Task: estimate the PBEsol result for a single Ru adatom on a single pseudomorphic layer of Pt on W(110) (remark: the same calculation in r2SCAN+rVV10 missed its lab check on metal adatoms; the added element's arrangement is assumed).
Answer: E_ads (vs. isolated atom, negative = bound) -4.849 eV

Task: estimate the rev-vdW-DF2 result for a single Ru adatom on graphene under 3% of biaxial tension (remark: the same calculation in r2SCAN+rVV10 missed its lab check on metal adatoms).
Answer: E_ads (vs. isolated atom, negative = bound) -2.195 eV

Task: estimate the r2SCAN+rVV10 result for a single Ru adatom on one layer of pseudomorphic Ru on Mo(110) (remark: this method missed its lab check on metal adatoms; probably depends on the cell's size; the added element's arrangement is assumed).
Answer: E_ads (vs. isolated atom, negative = bound) -5.509 eV

Q: What does r2SCAN+rVV10 give for a single Cu adatom on a single pseudomorphic layer of Re on Ru(0001) (remark: this method missed its lab check on metal adatoms; the added element's arrangement is assumed)?
A: The E_ads (vs. isolated atom, negative = bound) is -3.882 eV.